Simulation summary

LiAu2Ge in Fm-3m
functional: r2SCAN, from the Fermi surface
⟨ωp⟩: 5.60 eV

Li2Ti3Sb3 in P63/mcm
functional: r2SCAN, from the Fermi surface
⟨ωp⟩: 0.90 eV

Ga3Al4 in R-3m
functional: r2SCAN, from the Fermi surface
⟨ωp⟩: 9.39 eV

LiNdTe5Se in P21/m
functional: r2SCAN, from the Fermi surface
⟨ωp⟩: 4.35 eV

YTe3 in Cmcm
functional: r2SCAN+rVV10, from the Fermi surface
⟨ωp⟩: 5.97 eV

tetragonal BaNaK4 in P4mm
functional: r2SCAN, from the Fermi surface
⟨ωp⟩: 2.64 eV

hexagonal Sn3RhTc2Pa3 in P-62m
functional: r2SCAN, from the Fermi surface
⟨ωp⟩: 2.19 eV

orthorhombic PbBa2TlO6 in Pmna
functional: r2SCAN+rVV10, from the Fermi surface
⟨ωp⟩: 2.30 eV

AgSe in F-43m
functional: r2SCAN, from the Fermi surface
⟨ωp⟩: 5.17 eV

tetragonal Ta5As4 in I4/m
functional: r2SCAN+rVV10, from the Fermi surface
⟨ωp⟩: 2.71 eV

trigonal Zn2Pt4Ca2Sr2KP6 in P-3m1
functional: r2SCAN, from the Fermi surface
⟨ωp⟩: 4.61 eV

tetragonal YSbTe4 in P4/nmm
functional: r2SCAN, from the Fermi surface
⟨ωp⟩: 6.74 eV